Calculated properties

| crystal | space group | case | functional | remark | result |
|---|---|---|---|---|---|
| Y3Al2 | P4/mbm | neutral Al vacancy, 30-atom cell, Y-rich | DFT (PBEsol) | - | energy of formation 0.87 eV |
| Al3Cu8 | C2/m | (100) surface plane, 11.9 Å thick | vdW-DF3-opt2 | doubtful: it includes the strain energy of another functional's geometry | surface energy per unit area 1.96 J/m² |
| Pt2SnZrS8 | P-3m1 | neutral Pt_S center (site 2 of 4), 36-atom host supercell, chemical potentials taken from the elemental phases | rev-vdW-DF2 | - | energy of formation 1.29 eV |
| NiCu3 | I4/mmm | neutral Cu-on-Ni antisite, 32-atom cell | vdW-DF2 | - | mean density of states in a window of roughly ±0.4 eV centred on E_F 0.477 states/eV per atom |
| ScGeSbTe4 | Cm | - | DFT (PBEsol) | - | heat of formation -0.40 eV/atom |
| Co2TiGe | Fm-3m | (110) surface plane, 6.1 Å thick | DFT (PBEsol) | - | mean distance to the closest neighbouring atom 2.407 Å; height difference between the highest and lowest nuclei in the film 4.216 Å; shortest nearest-neighbor distance 2.335 Å |
| gadolinium titanate | Fd-3m | Sc_Ti center, 1 out of 8 | DFT (PBEsol) | - | M_tot per cell 55 μ_B; largest on-site spin moment 6.824 μ_B |
| Ru2YGe2 | I4/mmm | Sb_Ge center, 1 out of 10 | optPBE-vdW | - | mean density of states in a window of roughly ±0.4 eV centred on E_F 0.514 states/eV per atom |
| CuAu3Ba2 | Fmmm | neutral V_Au center (site 2 of 2), 36-atom host supercell, chemical potentials taken from the elemental phases | DFT (PBEsol) | - | energy of formation 1.21 eV |
| PtMo2Ti3 | P4/mmm | (110) surface plane, 8.9 Å thick | DFT (PBEsol) | - | surface energy per unit area 2.35 J/m² |
| CdRbSbBr3Cl3 | P1 | - | DFT-LDA | doubtful: it includes the strain energy of another functional's geometry | formation energy referenced to the P312 phases of RbCdSbCl6 and RbCdSbBr6 -1.897 meV atom⁻¹ |
| MnPbMg2O6 | R3 | - | HLE16 | - | electron effective mass m* 2.63 m₀ |
| Cd2Sn2S2TeSe | Pmm2 | - | MACE-MPA-0 (machine-learned potential) | - | volume 25.9 A^3/atom |
| Al4Ga3P6As | R3m | neutral Ga_Al center (site 3 of 4), 56-atom supercell | r2SCAN meta-GGA | - | mean outward NN displacement Δr around the defect 0.000 Å; greatest distance moved by any host atom 0.004 Å |
| α-UO3 | P-3m1 | (10-10) surface, 16.3 Å film | DFT (PBEsol) | - | surface energy per unit area 0.68 J/m² |
| UPO4Cl | Cmcm | - | PBEsol+SOC | doubtful: differences from other cells or methods may come from unequal k-meshes, smearings or other settings | magnetization M 0.23 Bohr magnetons per atom |